Calculations on Zr<sub>6</sub>MoIn in R-3 with DFT (r2SCAN) yield an elastic modulus c<sub>11</sub> of 152 GPa, an elastic modulus c<sub>12</sub> of 56.7 GPa, an elastic modulus c<sub>13</sub> of 75.6 GPa, an elastic modulus c<sub>33</sub> of 163 GPa, an elastic modulus c<sub>44</sub> of 41.5 GPa and an elastic modulus c<sub>14</sub> of 0.8 GPa. Calculations on BiFeSe in Pbca with DFT (r2SCAN) yield an elastic modulus c<sub>44</sub> of 23.0 GPa, an elastic modulus c<sub>55</sub> of 25.2 GPa and an elastic modulus c<sub>66</sub> of 31.0 GPa.